Q: What does LAK on r2SCAN geometries give for an O atom (bonded to 1 In and 2 Ga; 2.95 Å from the defect) at an O vacancy holding one H (charge +1; as H on metal; the missing O was bonded to 2 In, 1 Ga and 1 Zn; nearest metals Ga at 1.9 Å, In at 2.3 Å, Zn at 2.5 Å, In at 2.7 Å and In at 3.9 Å) in amorphous indium gallium zinc oxide with an atomic ratio of In:Ga:Zn = 4:1:1 (remark: such values missed their lab check; a learned potential made the glass)?
A: The ¹⁷O C_Q is 5.65 MHz.

Task: estimate the harmonic transition-state theory on rev-vdW-DF2 result for the dissociation of adsorbed N₂H₄ to adsorbed NH₂NH and H on Ir(111) with 3.1 preadsorbed acetylacetonate ligands per nm² (1.61 nm² cell, acac: acetylacetonate) (remark: this method missed its lab check on clean surfaces' barriers; the layer rearranges into a lower form than its reference; the layer rearranges into a higher form than its reference, and a lower one may exist; the layer has a lower arrangement that the search missed; the barrier may be too high, as the path starts above the reactants' lowest state; the search may have missed a lower arrangement of the layer).
Answer: log10 k_b (s⁻¹ per site, unit coverages) at 300 °C 8.9